DFT-HSE06 gives Se on Si's site in diamond cubic Si [Fd-3m] (charge +1, spin 1/2, about Td symmetry) a N↑ − N↓ summed over all Se atoms of 0.03 electrons and a N↑ − N↓ summed over all Si atoms of 0.97 electrons.